S (space group P3121)
functional: DFT-PBEsol
mean high-frequency relative permittivity: 5.606
n_∞ (orientational average): 2.368
birefringence Δn (n_e − n_o): 0.854
experiment: S (orthorhombic, Fddd): refractive index 2.04 (at 589 nm, anisotropic crystal); S (rhombic, Fddd): size of the birefringence 0.29 (at 589 nm)

LiF
functional: DFT-PBE
mean high-frequency relative permittivity: 2.015
n_∞ (orientational average): 1.420
birefringence Δn (n_e − n_o): 0.000
experiment: electronic permittivity 1.9 (cubic), refractive index 1.36 (at 3500 nm)

zinc-blende AlN, at 3 GPa
functional: DFT-r2SCAN
mean high-frequency relative permittivity: 4.235
experiment: AlN (zinc blende, F-43m) at ambient pressure: electronic permittivity 4.2

β-Ge3N4 (space group P63/m)
functional: r2SCAN+D3(BJ)
mean high-frequency relative permittivity: 4.806